Computed values

DFT-PBEsol predicts that AgIn₆Ni₃ [P3m1, #156] has an electronic density of states near the Fermi level (within about 0.2 eV) of 0.255 states/eV per atom.
DFT (LDA) predicts that MoPtSe₃Te [P3m1, #156] has an electronic density of states near the Fermi level (within about 0.2 eV) of 0.439 states/eV per atom.
DFT-PBE gives ordered W₀.₅Mo₀.₅O₂ [I4̄m2, #119] (at 5 GPa) an electronic density of states near the Fermi level (within about 0.2 eV) of 0.298 states/eV per atom.
DFT-PBE gives Hf3MoN2 [Amm2] (+3.6% uniaxial strain along [001], other dimensions held) an electronic density of states near the Fermi level (within about 0.2 eV) of 0.550 states/eV per atom, a strain energy per atom of 21.00 meV per atom and a longitudinal stress in uniaxial tension (+) or compression (−) of 12.48 GPa.